Calculated properties

Within r²SCAN, Sb substituting for Zn in ilmenite-type ZnSiO3 (space group R-3) (1 in 8) is found to have a substitution energy of 5.75 eV.

Within MS-PBEl, Rh substituting for Mo in MoIr3 (space group P63/mmc) (1 in 6) is found to have a substitution energy of 1.83 eV.

A Pb atom occupying a Ca lattice site (PbCa) in BaCaS<sub>2</sub> (space group P6<sub>3</sub>/mmc) (1 in every 8 substituted) was studied in r²SCAN+SOC, where its substitution energy equals 3.80 eV.

Within optB88-vdW, a Ni atom occupying a Cu lattice site (NiCu) in Hf<sub>4</sub>Ir<sub>3</sub>Cu (space group Pmm2) (1 in every 4 substituted) (remark: doubtful: it includes the strain energy of another functional's geometry) is found to have a substitution energy of -0.62 eV.

Within r²SCAN, a C atom occupying a N lattice site (CN) in Ga<sub>4</sub>Al<sub>2</sub>N<sub>3</sub>P<sub>3</sub> (space group R3) (1 in every 6 substituted) is found to have a substitution energy of 1.77 eV.

A Sr atom occupying a La lattice site (SrLa) in Ca<sub>2</sub>Mg<sub>3</sub>La (space group P4/mmm) (1 in every 4 substituted) was studied in OFR2, where its substitution energy equals 0.16 eV.

A Ti atom occupying a Nb lattice site (TiNb) (site 3 of 3) in Ta<sub>7</sub>Nb<sub>5</sub> (space group Cmmm) (1 in every 10 substituted) was studied in HSE, where its substitution energy equals 0.25 eV.

A Ga atom occupying a Zn lattice site (GaZn) in Ti<sub>2</sub>RuZn (space group P4/mmm) (1 in every 8 substituted) was studied in HSE, where its substitution energy equals -0.59 eV.

A Cd atom occupying an Al lattice site (CdAl) (next to 5 Al, 8 Cu and 1 Zr) in ZrCu<sub>7</sub>Al<sub>5</sub> (space group Cm) (1 in every 10 substituted) was studied in r²SCAN, where its substitution energy equals 1.05 eV.

Within MACE-MPA-0 (machine-learned potential), P substituting for Bi in Hf6VBi2 (space group P31m) (1 in 6) is found to have a substitution energy of -1.55 eV.

Within r²SCAN+rVV10, a Ni atom occupying a Pd lattice site (NiPd) in Ca<sub>2</sub>Pd<sub>2</sub>Cu (space group C2/m) (1 in every 12 substituted) is found to have a substitution energy of 1.23 eV.

A Ge atom occupying a Bi lattice site (GeBi) in Cu<sub>4</sub>BiP<sub>10</sub> (space group R3m) (1 in every 4 substituted) was studied in r²SCAN, where its substitution energy equals -0.12 eV.

Within HSE, a Cu atom occupying a Ni lattice site (CuNi) (next to 4 Fe, 5 Ni and 3 Pt) in Fe<sub>3</sub>Co<sub>2</sub>Pt<sub>3</sub>Ni<sub>4</sub> (space group Pm) (1 in every 8 substituted) (remark: doubtful: it includes the strain energy of another functional's geometry) is found to have a substitution energy of 0.56 eV.

Within r²SCAN+D3(BJ), C substituting for N (next to 2 In, 2 Sc and 2 Y) in YSc4In3N8 (space group C2/m) (1 in 16) is found to have a substitution energy of 3.93 eV.

An Au atom occupying a Nb lattice site (AuNb) in MAX-phase Nb<sub>2</sub>GaC (1 in every 16 substituted) was studied in r²SCAN+SOC, where its substitution energy equals 3.28 eV.

Within PBEsol+D3(BJ), a Pb atom occupying a Bi lattice site (PbBi) in Cs<sub>3</sub>Bi<sub>2</sub>Cl<sub>9</sub> (space group P321) (1 in every 4 substituted) (remark: doubtful: it includes the strain energy of another functional's geometry) is found to have a substitution energy of 0.84 eV.

Within SevenNet-l3i5 (machine-learned potential), a Sb atom occupying a Te lattice site (SbTe) (next to 3 Ti) in TiPtTe<sub>4</sub> (space group P-3m1) (1 in every 16 substituted) (remark: doubtful: it includes the strain energy of another functional's geometry) is found to have a substitution energy of 1.09 eV.

Within BEEF-vdW, an O atom occupying a N lattice site (O<sub>N</sub>) (next to 6 W) in V<sub>2</sub>W<sub>3</sub>C<sub>2</sub>N<sub>3</sub> (space group P3m1) (1 in every 12 substituted) (remark: doubtful: it includes the strain energy of another functional's geometry) is found to have a substitution energy of 0.20 eV.

An Al atom occupying an As lattice site (AlAs) in CeNiAs (space group P-6m2) (1 in every 8 substituted) was studied in PET-OMat-S (machine-learned potential), where its substitution energy equals 2.00 eV.

Within PET-OMat-S+D3(BJ) (machine-learned potential), a La atom occupying an Y lattice site (LaY) in YScIn<sub>2</sub>N<sub>4</sub> (space group P2<sub>1</sub>/m) (1 in every 4 substituted) is found to have a substitution energy of 1.30 eV.

Within HSE, a Br atom occupying a Cl lattice site (BrCl) in a sheet of TlOCl (1 in every 8 substituted) is found to have a substitution energy of 0.17 eV.

Al substituting for Zn in La2Rh3Zn (space group R-3m) (1 in 4) was studied in DFT-LDA (remark: doubtful: it includes the strain energy of another functional's geometry), where its substitution energy equals -0.97 eV.

Within r²SCAN, a Ga atom occupying a Pb lattice site (GaPb) in Th<sub>5</sub>Pb<sub>3</sub> (space group P6<sub>3</sub>/mcm) (1 in every 12 substituted) is found to have a substitution energy of 0.15 eV.

Within PET-OMat-S (machine-learned potential), a Ta atom occupying a Ge lattice site (TaGe) in Ge<sub>2</sub>N<sub>2</sub>O (space group Cm) (1 in every 12 substituted) is found to have a substitution energy of -1.44 eV.